{"formula": "AuTaO3", "sg": "P2/m", "xc": "r2SCAN+rVV10", "net magnetic moment μ [μ_B/atom]": 0.00}
{"formula": "V2O5", "sg": "P4/n", "case": "temperature: 900, bands: hse06, carriers: electrons, doping: 19", "xc": "AMSET without the carriers' screening of phonons (r2SCAN's bands fitted to HSE06's, with spin-orbit coupling)", "AMSET-calculated electron mobility μ_e at 900 K [cm2/V·s]": 2, "electron drift mobility along the second-best axis at T = 900 K from AMSET [cm2/V·s]": 3, "relative contribution of polar optical phonons to electron scattering in the pure crystal at 900 K [%]": 96, "polar optical phonon scattering rate of electrons in the pure crystal at 900 K [per ps]": 468.8, "AMSET-calculated mobility at 900 K for an electron concentration of 10¹⁹ cm⁻³ [cm2/V·s]": 2, "electrical conductivity σ calculated with AMSET for 10¹⁹ cm⁻³ electron doping at 900 K [S/cm]": 3}
{"formula": "GaAl2P3", "sg": "Amm2", "xc": "r²SCAN", "density [g cm⁻³]": 2.84, "energy above the convex hull of competing phases [meV atom⁻¹]": 121, "crystal binding energy relative to isolated atoms [eV/atom]": 3.91}
{"formula": "ordered Mg0.125Zn0.875Te", "sg": "F-43m", "xc": "r2SCAN+rVV10", "formation enthalpy [eV/atom]": -0.58}
{"formula": "InAlAs2", "sg": "R3m", "case": "(10-11) surface", "xc": "r2SCAN+rVV10", "E_surf [J/m²]": 0.99}
{"formula": "CsCuO", "sg": "Cmcm", "case": "temperature: 300", "xc": "Boltzmann equation in PET-MAD, on a structure that the potential relaxed and DFT didn't", "direction-averaged lattice thermal conductivity at 300 K from the phonon BTE with a machine-learning interatomic potential [W/(m K)]": 1.21, "lattice thermal conductivity (LTC) along the highest-LTC direction, MLFF-based BTE, 300 K [W/(m K)]": 2.15, "lattice thermal conductivity along the least conductive direction at 300 K (BTE, machine-learned potential) [W/(m K)]": 0.60, "ratio of largest to smallest principal lattice thermal conductivity at 300 K from the phonon Boltzmann equation with a machine-learnt potential": 3.58, "directionally averaged lattice thermal conductivity κ_L of the isotopically pure crystal at 300 K from the phonon BTE with an ML potential [W/(m K)]": 1.22, "MLIP-predicted mean relative line width of the phonon modes at 300 K from the Peierls-Boltzmann equation [%]": 6.67}
{"formula": "V3AlC2", "sg": "P63/mmc", "case": "(10-12) facet", "xc": "r²SCAN", "vacuum work function [eV]": 3.77}
{"formula": "AgTiS2", "sg": "P63/mmc", "case": "(20-21) facet", "xc": "PBEsol", "remark": "perhaps lowered by a distortion", "E_surf [J/m²]": 0.53}
{"formula": "Sc12Ti5N18", "sg": "P-1", "xc": "r²SCAN", "cell volume per atom [Å3/atom]": 11.0}
{"formula": "CaYAlO4", "sg": "I4mm", "xc": "r²SCAN", "cell volume per atom [Å3/atom]": 11.2}
{"formula": "AlN", "sg": "F-43m", "xc": "HSE06", "net magnetic moment μ [μ_B/atom]": 0.00}
{"formula": "Nb12Ge3Sb", "sg": "Fm-3", "xc": "r²SCAN", "density [g cm⁻³]": 8.67, "energy above the convex hull of competing phases [meV atom⁻¹]": 40, "crystal binding energy relative to isolated atoms [eV/atom]": 6.05, "electronic density of states at the Fermi level N(E_F) [per eV per atom]": 1.18}
{"formula": "YScSi2O4N2", "sg": "C2/c", "xc": "r²SCAN", "bulk modulus B [GPa]": 163}
{"formula": "Lu2Br5F", "sg": "C2", "case": "temperature: 300", "xc": "Boltzmann equation in PET-MAD, on a structure that the potential relaxed and DFT didn't", "direction-averaged lattice thermal conductivity at 300 K from the phonon BTE with a machine-learning interatomic potential [W/(m K)]": 0.59, "lattice thermal conductivity (LTC) along the highest-LTC direction, MLFF-based BTE, 300 K [W/(m K)]": 0.70, "lattice thermal conductivity along the least conductive direction at 300 K (BTE, machine-learned potential) [W/(m K)]": 0.52, "ratio of largest to smallest principal lattice thermal conductivity at 300 K from the phonon Boltzmann equation with a machine-learnt potential": 1.33, "directionally averaged lattice thermal conductivity κ_L of the isotopically pure crystal at 300 K from the phonon BTE with an ML potential [W/(m K)]": 0.59, "MLIP-predicted mean relative line width of the phonon modes at 300 K from the Peierls-Boltzmann equation [%]": 3.20}
{"formula": "ZnBeIn4S8", "sg": "F-43m", "xc": "r²SCAN", "elastic shear modulus [GPa]": 36, "Young's modulus (Y) [GPa]": 94}
{"formula": "LiMg3Pd3GeSb2", "sg": "Imm2", "xc": "r2SCAN+rVV10", "formation enthalpy [eV/atom]": -0.62}